Calculated properties

PBE+D3(BJ) run on ordered SnSSe0.5Te0.5 (No. 156), As atom occupying a Te lattice site (AsTe), 1-in-4 replacement finished: substitution energy = 0.57 eV
DFT-LDA run on ordered Ge1.5Si1.5N4 (No. 6), Ce atom occupying a Si lattice site (CeSi) (site 2 of 3), 1-in-6 replacement (remark: doubtful: it includes the strain energy of another functional's geometry) finished: substitution energy = 2.87 eV
DFT (PBE) run on GaCuI4 (No. 82), Cd atom occupying a Cu lattice site (CdCu), 1-in-5 replacement (remark: doubtful: it includes the strain energy of another functional's geometry) finished: substitution energy = 0.30 eV
PET-OMat-S (machine-learned potential) run on Nb2TaP3 (No. 187), vanadium atom occupying a Nb lattice site, 1-in-8 replacement finished: substitution energy = 0.68 eV